First-principles data

RuNaKO4 (space group Pnna, #52); r2SCAN meta-GGA; mean atomic volume: 14.2 Å³ per atom
Ga2TaGe2 (space group P4_2/m, #84); r2SCAN meta-GGA; ΔHf: 0.07 eV per atom
V2LuLaO6 (space group P2_1, #4); r²SCAN+U; mean atomic volume: 11.6 Å³ per atom
Cr11VTa4Ti2 (space group P-3m1, #164); r2SCAN meta-GGA; G: 93 GPa; modulus of elasticity: 247 GPa
FeLiS2 (space group R3m, #160); r²SCANh; ΔHf: -0.90 eV per atom
CoV2Hf (space group Cm, #8); r2SCAN meta-GGA; maximum local moment m_max: 1.75 μB; μ_0M_s: 0.01 T; magnitude of the spin polarization at the Fermi level: 3 %
Ti4ON4 (space group Cm), (201) surface; r2SCAN meta-GGA; surface energy γ: 1.26 J/m2
KMgAlIrO6 (space group P312); HSE06 hybrid DFT; calculated smallest direct band-gap energy Eg,dir: 2.06 eV
ScGe (space group Cmcm, #63); r2SCAN meta-GGA; magnetization M: 0.00 Bohr magnetons per atom
TiGaYO5 (space group Pbam, #55); r2SCAN meta-GGA; calculated smallest direct band-gap energy Eg,dir: 3.90 eV
Sc9B (space group C2/m); r2SCAN meta-GGA; mean atomic volume: 22.7 Å³ per atom
Fe22Ni7O40 (space group P-1, #2); derived from the RPA on the spins' coupling (on r²SCAN+U's orbitals); absolute total-energy difference between ferromagnetic order and the most favorable alternative spin ordering in the random-phase approximation: 185 meV per magnetic atom
NbCaO2N (space group Pmc2_1, #26); r2SCAN meta-GGA; magnetization M: 0.00 Bohr magnetons per atom
Zr5C4Sb (space group P63/mmc); DFT (PBEsol); mean atomic volume: 14.6 Å³ per atom
Fe2As (space group Amm2); r2SCAN meta-GGA; ΔHf: 0.03 eV per atom
Sr2CuNiCoFeN4 (space group P1); r2SCAN meta-GGA; maximum local moment m_max: 3.05 μB; μ_0M_s: 0.13 T; magnitude of the spin polarization at the Fermi level: 36 %; lowest energy among non-FM spin configurations, referenced to FM: -139 meV per magnetic atom